Simulation summary

According to binary-encounter-Bethe (BEB) theory on G0W0 levels//ωB97X-D3(BJ), gaseous TaO2Br (name: bromodioxotantalum) (remark: not checked against measurements) has a total electron-impact ionization cross section at 100 eV of 11.5 Å², a total electron-impact ionization cross section at 200 eV of 9.35 Å², a total electron-impact ionization cross section at 500 eV of 5.60 Å² and a total electron-impact ionization cross section at 1000 eV of 3.42 Å².

According to binary-encounter-Bethe (BEB) theory on G0W0 levels//ωB97X-D3(BJ), gaseous CoO(OH)2 (name: dihydroxooxocobalt) (remark: not checked against measurements) has a total electron-impact ionization cross section at 100 eV of 8.93 Å², a total electron-impact ionization cross section at 200 eV of 8.13 Å², a total electron-impact ionization cross section at 500 eV of 5.42 Å² and a total electron-impact ionization cross section at 1000 eV of 3.47 Å².

At the binary-encounter-Bethe (BEB) theory on G0W0 levels//ωB97X-D3(BJ) level, gaseous Al(OAc)3 (name: tris(acetato)aluminium) (remark: not checked against measurements) shows a total electron-impact ionization cross section at 100 eV of 25.1 Å², a total electron-impact ionization cross section at 200 eV of 21.1 Å², a total electron-impact ionization cross section at 500 eV of 12.9 Å² and a total electron-impact ionization cross section at 1000 eV of 7.96 Å².

At the binary-encounter-Bethe (BEB) theory on G0W0 levels//ωB97X-D3(BJ) level, gaseous S(O)H (name: hydridooxosulfur) (remark: not checked against measurements) shows a total electron-impact ionization cross section at 100 eV of 5.16 Å², a total electron-impact ionization cross section at 200 eV of 4.19 Å², a total electron-impact ionization cross section at 500 eV of 2.50 Å² and a total electron-impact ionization cross section at 1000 eV of 1.53 Å².

At the binary-encounter-Bethe (BEB) theory on G0W0 levels//ωB97X-D3(BJ) level, gaseous AsOBr2 (name: dibromooxoarsenic) (remark: not checked against measurements) shows a total electron-impact ionization cross section at 100 eV of 12.5 Å², a total electron-impact ionization cross section at 200 eV of 9.63 Å², a total electron-impact ionization cross section at 500 eV of 5.51 Å² and a total electron-impact ionization cross section at 1000 eV of 3.30 Å².

At the binary-encounter-Bethe (BEB) theory on G0W0 levels//ωB97X-D3(BJ) level, gaseous ZnEtBr (name: bromo(ethyl)zinc) (remark: not checked against measurements) shows a total electron-impact ionization cross section at 100 eV of 12.8 Å², a total electron-impact ionization cross section at 200 eV of 10.4 Å², a total electron-impact ionization cross section at 500 eV of 6.33 Å² and a total electron-impact ionization cross section at 1000 eV of 3.95 Å².

According to binary-encounter-Bethe (BEB) theory on G0W0 levels//ωB97X-D3(BJ), gaseous SnOCl2 (name: dichlorooxotin) (remark: not checked against measurements) has a total electron-impact ionization cross section at 100 eV of 11.4 Å², a total electron-impact ionization cross section at 200 eV of 8.89 Å², a total electron-impact ionization cross section at 500 eV of 5.15 Å² and a total electron-impact ionization cross section at 1000 eV of 3.10 Å².